PBEsol + non-self-consistent spin-orbit coupling on rescaled r²SCAN geometries gives a free-standing 0.39 nm thick (100) film of Ir (space group Fm-3m) (2 atomic layers, 300 K, current along [001]) (remark: not checked against measurements; the relaxation wasn't fully converged; functionals differ widely on its moments) a ballistic Landauer conductance per width of 10.1 G₀/nm, a Sharvin conductance per unit cross section GSh/A of 2.04 ×10¹⁵ S/m², a ballistic conductance per unit area relative to bulk of 1.05 and a ratio of electrical conductivity to that of the bulk for a common constant relaxation time of 0.579.